monoclinic PaY2Cs2S6 in C2/m, no. 12 by HSE06 -> calculated bandgap energy 1.96 eV
Ag5Cl8 in C2/m by HSE06 -> calculated bandgap energy 0.00 eV
tetragonal Al4IrYSi2 in P4/mmm, no. 123 by r²SCAN -> calculated bandgap energy 0.00 eV
orthorhombic Pu2CuSrN4 in Cmcm, no. 63 by HSE06 -> calculated bandgap energy 0.00 eV
Cs2LiYBr6 in Fm-3m by HSE06 -> calculated bandgap energy 5.28 eV; vs experiment: band gap = 5.7 eV
rhombohedral RbBiS2O8 in R-3, no. 148 by HSE06 -> calculated bandgap energy 6.01 eV
Rb3Cd2CrCl9 in C2/m by HSE06 -> calculated bandgap energy 2.09 eV
trigonal PaCsH2F8 in P-3, no. 147 by HSE06 -> calculated bandgap energy 6.77 eV
orthorhombic PtNa2O2 in Immm, no. 71 by HSE06 -> calculated bandgap energy 3.08 eV
CuHP2O6 in C2/c by HSE06 -> calculated bandgap energy 3.81 eV
monoclinic NaPuH2F6 in P21/c, no. 14 by r2SCAN+U -> calculated bandgap energy 2.03 eV
rhombohedral PbSrLi2I6 in R3, no. 146 by r2SCAN+rVV10 -> calculated bandgap energy 3.43 eV
2H-MnBaO3 in P63/mmc, no. 194 by r2SCAN+U -> calculated bandgap energy 2.75 eV
CaMo3(BO3)4 in C2 by HSE06 -> calculated bandgap energy 0.86 eV
NaBa4Mn2O9 in P321 by HSE06 -> calculated bandgap energy 0.21 eV
Hf6RhIn2 in P-62m by r²SCAN -> calculated bandgap energy 0.00 eV